initially adsorbate-free anatase TiO₂(001) with 7.0 × 10¹⁴ O atoms/cm² replaced, 2 Cl for each O, removal of one surface atom as TiCl4(g), 1.28 nm² cell by HSE06//r²SCAN+rVV10 (remark: not checked against measurements; a rebuilt layer, which a real surface needn't reach; an upper bound; the starting surface has a lower form) → ΔE_removal at the most favorable site found, with any ligands drawn from the surface 1.59 eV
F/4H-SiC(11-20) at 29.8 F per nm², starting from the bare surface, removal of one surface atom as SiF4(g), 1.07 nm² cell by RPBE//r²SCAN+rVV10 (remark: not checked against measurements; a rebuilt layer, which a real surface needn't reach; an upper bound) → ΔE_removal at the most favorable site found, with any ligands drawn from the surface -2.58 eV
initially bare RuAl(110), after adsorbing 12.0 O per nm², removal of one surface atom as RuO4(g), 1.00 nm² cell by rev-vdW-DF2//r²SCAN+rVV10 (remark: not checked against measurements; a rebuilt layer, which a real surface needn't reach; an upper bound; r2SCAN+rVV10's magnetism here may be an artefact) → ΔE_removal at the most favorable site found, with any ligands drawn from the surface 19.03 eV
tetragonal SrTiO₃(001) with TiO₂ termination, initially bare, after uptake of 7.4 HF/nm², removal of one surface atom as TiF4(g), 1.21 nm² cell by HSE06//r²SCAN+rVV10 (remark: not checked against measurements; a rebuilt layer, which a real surface needn't reach; an upper bound) → ΔE_removal at the most favorable site found, with any ligands drawn from the surface 4.71 eV
diamond(111), with one H on each top C atom, after adsorbing 4.6 H per nm², removal of one surface atom as CH2(g), 0.88 nm² cell by HSE06//r²SCAN+rVV10 (remark: not checked against measurements; a rebuilt layer, which a real surface needn't reach; an upper bound) → ΔE_removal at the most favorable site found, with any ligands drawn from the surface 5.95 eV
initially unpassivated palladium (111) surface with bromine adsorbed to an areal density of 11.4 atoms/nm², removal of one surface atom as Pd(g), 0.79 nm² cell by RPBE//r²SCAN+rVV10 (remark: not checked against measurements; a rebuilt layer, which a real surface needn't reach; an upper bound; its electronic state is in doubt; r2SCAN+rVV10's magnetism here may be an artefact) → ΔE_removal at the most favorable site found, with any ligands drawn from the surface 3.08 eV
O-covered ZrN(100) at a coverage of 7.2 O atoms/nm², starting from the clean surface, removal of one surface atom as ZrO2(g), 0.84 nm² cell by rev-vdW-DF2//r²SCAN+rVV10 (remark: not checked against measurements; a rebuilt layer, which a real surface needn't reach; an upper bound; the slab may be too thin) → ΔE_removal at the most favorable site found, with any ligands drawn from the surface 8.66 eV
initially bare Ir(100), after adsorbing 27.2 O per nm², removal of one surface atom as Ir(g), 1.18 nm² cell by rev-vdW-DF2//r²SCAN+rVV10 (remark: not checked against measurements; a rebuilt layer, which a real surface needn't reach; an upper bound) → ΔE_removal at the most favorable site found, with any ligands drawn from the surface 7.49 eV
initially bare Si₀.₅Ge₀.₅(100)-p(2×2) with buckled dimers after adsorption of 1.6 H per nm², removal of one surface atom as GeH(g), 1.23 nm² cell by r²SCAN+rVV10 (remark: not checked against measurements; an upper bound; one random arrangement of the alloy) → ΔE_removal at the most favorable site found, with any ligands drawn from the surface 5.82 eV
initially bare Ge(100), with buckled dimers (p(2×2)), after adsorbing 6.3 HCl per nm², removal of one surface atom as GeH2Cl(g), 1.28 nm² cell by rev-vdW-DF2//r²SCAN+rVV10 (remark: not checked against measurements; a rebuilt layer, which a real surface needn't reach; an upper bound) → ΔE_removal at the most favorable site found, with any ligands drawn from the surface 2.62 eV
initially bare rutile GeO2(110), after replacing 2.8 O per nm² by 2 Cl each, removal of one surface atom as GeCl4(g), 1.07 nm² cell by HSE06//r²SCAN+rVV10 (remark: not checked against measurements; an upper bound; sensitive to the slab's thickness) → ΔE_removal at the most favorable site found, with any ligands drawn from the surface 1.46 eV
surface formed by adsorbing 0.9 S per nm² on clean NiSi(010) (Miller indices in the Pnma cell whose shortest axis is b), removal of one surface atom as SiS(g), 1.13 nm² cell by RPBE//r²SCAN+rVV10 (remark: not checked against measurements; a rebuilt layer, which a real surface needn't reach; an upper bound; the starting surface has a lower form) → ΔE_removal at the most favorable site found, with any ligands drawn from the surface 3.36 eV
hydroxylated α-Al2O3(1-102), with 4.1 terminal OH and 4.1 bridging OH per nm², after adsorbing 6.6 HF per nm², removal of one surface atom as H2O(g), 1.22 nm² cell by r²SCAN+rVV10 (remark: not checked against measurements; a rebuilt layer, which a real surface needn't reach; an upper bound; the starting surface has a lower form) → ΔE_removal at the most favorable site found, with any ligands drawn from the surface 0.80 eV
fluorinated cubic bixbyite Y₂O₃(111) (initial bridging F density 3.1 nm⁻²) at an adsorbed HF coverage of 3.1 nm⁻², removal of one surface atom as YF3(g), 1.94 nm² cell by HSE06//r²SCAN+rVV10 (remark: not checked against measurements; a rebuilt layer, which a real surface needn't reach; an upper bound) → ΔE_removal at the most favorable site found, with any ligands drawn from the surface 6.78 eV
initially unpassivated gold (111) surface with oxygen adsorbed to an areal density of 20.6 atoms/nm², removal of one surface atom as Au(g), 0.87 nm² cell by r²SCAN+rVV10 (remark: not checked against measurements; a rebuilt layer, which a real surface needn't reach; an upper bound) → ΔE_removal at the most favorable site found, with any ligands drawn from the surface 4.97 eV
initially unpassivated, dimerized silicon (100) in the buckled p(2×2) structure, after adsorbing 10.2 sulfur atoms per nm², removal of one surface atom as SiS(g), 1.18 nm² cell by HSE06//r²SCAN+rVV10 (remark: not checked against measurements; a rebuilt layer, which a real surface needn't reach; an upper bound) → ΔE_removal at the most favorable site found, with any ligands drawn from the surface 3.41 eV